{"compound": "surface-fluorinated bixbyite Y2O3(111) (3.1 F_br/nm²)", "system": "surface Y atom (bonded to 5 O, and to O of the adsorbate; 1.4 Å below the adsorbate-free surface's top heavy atom; one of 3 alike) beside reacted HCOOH (split into CHO2 (on Y) and H (on O)), coverage 0.52 per nm²", "method": "r2SCAN+rVV10", "remark": "other products may be lower", "shortest Y-O bond distance [Å]": 2.17, "longest Y–O bond [Å]": 2.45, "Y–O bond length to the adsorbate [Å]": 2.36}